* 4H-SiC (P6<sub>3</sub>mc), missing C atom paired with Cl substituting for C, most favourable atomic arrangement for each defect charge: r²SCAN (remark: not checked against measurements) relaxation volume at charge +2, Fermi level at the top of the valence band 8.4 Å3, Ω<sub>rel</sub> for q = +2 with E<sub>F</sub> at the conduction-band minimum 9.2 Å3, dΔE_f/dε for (001) in-plane biaxial strain (positive in tension), q = +2, ε<sub>F</sub> = 0 at the VBM -265 meV/%, rate of change of the formation energy with uniaxial-stress tensile strain along [100], q = +2, Fermi energy at the valence band edge, lowest value over orientations -223 meV/%, max. dE_f/dε over orientations (uniaxial stress ∥ [100], tensile ε > 0, q = +2, E<sub>F</sub> = E<sub>VBM</sub>) 16 meV/%
* Si(110) surface with all other sites capped by H, band of the Si-H stretch of SiH bonded to three Si (one mode per cell) at the reacting site after the step Si2H6(g) → Si2H5* + H* (at two bonded surface atoms (bare Si and bare Si)), A<sub>cell</sub> = 1.3 nm²: r²SCAN+rVV10 (remark: not checked against measurements; this method's intensities are noisy on Si and Ge, and weak ones by twofold or more; the product may have lower forms) I<sub>IR</sub> per cell (E ⊥ surface) 4.5 km/mol
* LaAuSb<sub>2</sub> (lanthanum gold antimonide) (P4/nmm), r2SCAN-optimized geometry: r²SCAN (remark: without dispersion, so weakly bound layers or chains may lie too far apart) ρ₀λ product along a (constant mean free path approximation) 17.9 ×10⁻¹⁶ Ω m², ρ₀λ product along c (constant mean free path approximation) 194 ×10⁻¹⁶ Ω m², ρ<sub>0λ</sub> from the directionally averaged conductivity in the constant-mean-free-path approximation 25.7 ×10⁻¹⁶ Ω m²
* the reaction CH2C(O)CC(C)O* + O* → CHC(O)CC(C)O* + OH* on Mo(321): RPBE//rev-vdW-DF2 (remark: not checked against measurements) ΔE<sub>r</sub> (each adsorbed species calculated separately) 0.04 eV
* isolated Au atom adsorbed on the clean α-Al<sub>2</sub>O<sub>3</sub>(0001) surface: r²SCAN+rVV10 (remark: this method missed its lab check on barriers) hopping diffusion barrier E<sub>hop</sub> along the lowest-barrier direction 0.244 eV
* hexagonal GaN, interstitial H paired with As substituting for N, most favourable atomic arrangement for each defect charge: r²SCAN (remark: not checked against measurements) relaxation volume at charge -1, Fermi level at the top of the valence band 21.1 Å3, Ω<sub>rel</sub> for q = -1 with E<sub>F</sub> at the conduction-band minimum 15.4 Å3, dΔE_f/dε for (001) in-plane biaxial strain (positive in tension), q = -1, ε<sub>F</sub> = 0 at the VBM -330 meV/%, rate of change of the formation energy with uniaxial-stress tensile strain along [100], q = -1, Fermi energy at the valence band edge, lowest value over orientations -113 meV/%, max. dE_f/dε over orientations (uniaxial stress ∥ [100], tensile ε > 0, q = -1, E<sub>F</sub> = E<sub>VBM</sub>) -111 meV/%
* gaseous FeCl2(CO)3, name: tricarbonyldichloroiron: ωB97M-V//ωB97X-D3(BJ) (remark: not checked against measurements; a ground state's spin is unsure) vertical IP 9.21 eV, adiabatic ionization potential 8.87 eV, vertical electron affinity 1.45 eV
* bond-breaking step that turns adsorbed H<sub>2</sub>O into adsorbed OH plus hydrogen adatom on Al/Rh-terminated RhAl(110): harmonic transition-state theory on r²SCAN+rVV10//rev-vdW-DF2 (remark: the same calculation in rev-vdW-DF2 missed its lab check on barriers) log10(k<sub>1</sub>/s⁻¹), forward step, T = 200 °C 8.0, log10(k<sub>1</sub>/s⁻¹), forward step, T = 300 °C 8.7, log10(k<sub>1</sub>/s⁻¹), forward step, T = 400 °C 9.2, 300 °C reverse rate constant per site at unit coverages, log10(k/s⁻¹) 1.8, log10 of the reactive sticking coefficient at 300 °C -1.6
* amorphous InGaZnO4, O atom (bonded to 2 In and 2 Ga at 1.93 to 2.44 Å), defect-free, quenched sample 6: r²SCAN (remark: such values missed their lab check; a learned potential made the glass) electric quadrupole coupling constant C_Q of the O-17 nucleus 3.68 MHz, quadrupolar asymmetry parameter η<sub>Q</sub> 0.42
* TaNI<sub>3</sub> adsorbed on (10-11)-oriented ε-TaN terminated by nitrogen atoms: rev-vdW-DF2 (remark: this method missed its lab check; some starts fell apart, so it may be short-lived) E<sub>f</sub> (vs. Ta(s), HI(g), NH<sub>3</sub>(g), H<sub>2</sub>(g)) -7.55 eV
* (101) face of α-cristobalite (SiO<sub>2</sub>) bearing 4.9 single silanol groups per square nanometer, reaction C3H9OSi* + H* → C3H10OSi at a full inhibitor layer of (dimethylamino)trimethylsilane (bound by SiMe3(NMe2) + H* → SiC3H9* + C2H7N; 2.5 per nm²), slab cell with a surface area of 1.63 nm²: transition-state theory on HSE06-D3(BJ)//r²SCAN+rVV10 (remark: r2SCAN+rVV10 missed its lab check on layers' densities and losses; no saddle was found) log10(r<sub>net</sub> / s⁻¹) per site at 150 °C, competing reactions neglected -44.3, log10(r<sub>net</sub> / s⁻¹) per site at 250 °C, competing reactions neglected -32.3, log10(r<sub>net</sub> / s⁻¹) per site at 350 °C, competing reactions neglected -24.2, log10(r<sub>net</sub> / s⁻¹) per site at 450 °C, competing reactions neglected -18.4
* 180° domain wall lying on (11-20) in R3c LiNb<sub>0.864</sub>Ta<sub>0.136</sub>O<sub>3</sub>, the Y wall, one random arrangement of 220 sites: LDA on r²SCAN+rVV10 geometries (remark: not checked against measurements) domain-wall energy 109 mJ/m², mean DW migration barrier, planar wall, per step 27 mJ/m²
* a parallel bilayer of WS2 in AbA BcB stacking, sites lettered from the bottom, anions in capitals, doped by two symmetric gates, carriers at 300 K, atoms held fixed: r²SCAN+rVV10 (remark: not checked against measurements; rough if the carriers fill a light pocket) μ − E<sub>VBM</sub> at an areal hole density of 3×10¹³ cm⁻² -76 meV, μ − E<sub>VBM</sub> at an areal hole density of 1×10¹³ cm⁻² -13 meV, μ − E<sub>VBM</sub> at an areal hole density of 0.3×10¹³ cm⁻² 28 meV, height of the Fermi level above the bottom of the conduction band at 0.3×10¹³ electrons per square centimeter -30 meV, height of the Fermi level above the bottom of the conduction band at 1×10¹³ electrons per square centimeter 3 meV, height of the Fermi level above the bottom of the conduction band at 3×10¹³ electrons per square centimeter 34 meV
* amorphous indium gallium zinc oxide with an atomic ratio of In:Ga:Zn = 1:4:1, Ga atom (bonded to 5 O; 3.14 Å from the defect) at an O vacancy holding two H (charge 0; as two H on metals; the missing O was bonded to 3 Ga; nearest metals Ga at 1.8 Å, Ga at 2.0 Å, Ga at 2.4 Å, Ga at 2.8 Å and Zn at 3.2 Å): LAK on r²SCAN geometries (remark: such values missed their lab check; a learned potential made the glass) ⁷¹Ga QCC (C_Q) 5.3 MHz
* wurtzite AlN (P6<sub>3</sub>mc), Tc substituting for Al, most favourable atomic arrangement for each defect charge: DD-r²SCAN (remark: not checked against measurements) relaxation volume at charge +2, Fermi level at the top of the valence band 4.5 Å3, Ω<sub>rel</sub> for q = +2 with E<sub>F</sub> at the conduction-band minimum 18.5 Å3, dΔE_f/dε for (001) in-plane biaxial strain (positive in tension), q = +2, ε<sub>F</sub> = 0 at the VBM 61 meV/%, rate of change of formation energy with axial tensile strain, stress applied along [100] only, charge +2, electron chemical potential at the valence band maximum 22 meV/%
* amorphous In-Ga-Zn oxide (In:Ga:Zn = 2:2:1), O atom (of a hydroxyl; neighbours In at 2.08 Å (which has 5 O), In at 2.26 Å (6 O), In at 2.59 Å (5 O); H at 0.986 Å; 0.99 Å from the defect) at interstitial H (charge -1; as a hydroxyl; nearest metals In at 2.6 Å, In at 2.6 Å, In at 2.7 Å, Ga at 2.8 Å and In at 2.8 Å): HSE06 ΔSCF on r²SCAN geometries (remark: a learned potential made the glass; it may ionize in a larger cell; metals trap two of the electrons, and in HSE06 such forms are almost never as stable as charge +1; without the cell's charged background, about 0.2 eV higher per unit of positive charge) core-electron binding energy shift ΔCEBE of O 1s from the O mean in the defect-free film 0.93 eV